DFT results

When AuPbSnI7 (P1) is calculated with DFT-LDA (remark: doubtful: it includes the strain energy of another functional's geometry), the energy of mixing ΔE_mix (reference states: Pb2AuI7 and Sn2AuI7, both in space group P-1) is 1.404 meV per atom.